Computed values

When CaIrSn2 in Cmcm is calculated with DFT-r2SCAN, the worst-axis ρ_0λ is 30.1 ×10⁻¹⁶ Ω m². We ran DFT-r2SCAN on NiRh2Zn in P4/mmm and found that its worst-axis ρ_0λ is 11.7 ×10⁻¹⁶ Ω m². When Sc4FeRh5 in P4/mmm is calculated with DFT-r2SCAN, the worst-axis ρ_0λ is 53.5 ×10⁻¹⁶ Ω m². When CaCu2Sn in P6_3/mmc is calculated with DFT-r2SCAN, the worst-axis ρ_0λ is 32.3 ×10⁻¹⁶ Ω m². We ran DFT-r2SCAN on ScZr5Al3 in P6_3/mcm and found that its worst-axis ρ_0λ is 27.2 ×10⁻¹⁶ Ω m² and its current spin polarisation P is -4 %. When NbMnB in Pmma is calculated with DFT-r2SCAN, the worst-axis ρ_0λ is 28.6 ×10⁻¹⁶ Ω m² and the current spin polarisation P is 25 %. When Hf3GeAs2 in Immm is calculated with DFT-r2SCAN, the worst-axis ρ_0λ is 13.6 ×10⁻¹⁶ Ω m². When HfNi2Si2 in I4/mmm is calculated with DFT-r2SCAN, the worst-axis ρ_0λ is 11.8 ×10⁻¹⁶ Ω m². We ran r²SCAN+rVV10 on Ba2PtP2 in C2/m and found that its worst-axis ρ_0λ is 198 ×10⁻¹⁶ Ω m². We ran DFT-r2SCAN on Y2TiSi2 in P4/mbm and found that its worst-axis ρ_0λ is 62.8 ×10⁻¹⁶ Ω m². When HfTaCo2H6 in Amm2 is calculated with DFT-r2SCAN, the worst-axis ρ_0λ is 45.6 ×10⁻¹⁶ Ω m². We ran DFT-r2SCAN on MgB in R-3m and found that its worst-axis ρ_0λ is 17.6 ×10⁻¹⁶ Ω m².